When CdSc2GeO5 (P3m1, #156) is calculated with rev-vdW-DF2, the formation energy is -2.4 eV/atom.
When PbSr5Se6 (P-31m, #162) is calculated with MS2, the hole eff. mass (directional harmonic avg.) is 0.604 mₑ.